Simulation summary

GeSiC$_2$ (P-4m2) by DFT-PBEsol → formation energy 0.1 eV per atom
In$_9$NiCoK (P-6m2), ε$_{biax}$ = +2.4% in the (10-10) plane by PET-MAD-S 1.6 (machine-learned potential) → volume 24 Å³ per atom
V$_7$Ta$_3$Ge$_6$ (P-62m) by DFT-PBEsol → density of states within about 0.4 eV of the Fermi level 0.739 states/eV per atom
SrSnCrNbO6 (F-43m) by MACE-MPA-0 (machine-learned potential) (remark: not the ground state) → volume 13 Å³ per atom